First-principles data

| formula | system | theory | remark | result |
|---|---|---|---|---|
| a free-standing (101) film of 8 cation layers cut from polar orthorhombic (Pca21) Hf0.5Zr0.5O2 | polar axis c, Hf and Zr in alternate planes, 1×2 cell, with 3 × (OH⁻ added on the positive face and H⁺ added on the negative face) per 74 Å² cell | PBEsol on r2SCAN+rVV10 geometries | not checked against measurements; sensitive to the arrangement of H | difference in vacuum energy level, positively poled face minus negatively poled face 1.00 eV |
| gas-phase abstraction NbH3Cp2 + CH3 → NbH2Cp2 + CH4 | - | transition-state theory with Eckart tunneling on r2SCAN-D4//ωB97X-D3(BJ) | not checked against measurements | log10(k∞/cm³ molecule⁻¹ s⁻¹) at 100 °C -12.9; log10(k∞/cm³ molecule⁻¹ s⁻¹) at 200 °C -12.8; log10(k∞/cm³ molecule⁻¹ s⁻¹) at 300 °C -12.7; log10(k∞/cm³ molecule⁻¹ s⁻¹) at 400 °C -12.7 |
| amorphous In-Ga-Zn oxide (In:Ga:Zn = 1:1:2) | O atom (neighbours Ga at 1.90 Å (which has 4 O), Ga at 1.90 Å (4 O), Ga at 2.04 Å (4 O); 2.67 Å from the defect) at an O vacancy with one H 3.1 Å away (charge -1; as H on metal; the missing O was bonded to 2 Ga and 1 Zn; the metals nearest to the vacant site are In at 1.8 Å, Zn at 2.1 Å, Ga at 2.7 Å, In at 3.0 Å and Ga at 3.1 Å) | HSE06 on r2SCAN geometries | such values missed their lab check; a learned potential made the glass; it may ionize in a larger cell; metals trap two of the electrons, and in HSE06 such forms are almost never as stable as charge +1 | C_Q (e²qQ/h) of ¹⁷O 5.60 MHz; asymmetry parameter of the nuclear quadrupole interaction 0.42 |
| the gas-phase dissociative ionization e⁻ + MoCl5(OSiMe3) → MoCl5⁺ + OSiMe3 + 2 e⁻ | - | B2GP-PLYP-D3(BJ)//ωB97X-D3(BJ) | not checked against measurements | 0 K thermochemical limit for the reaction 11.91 eV |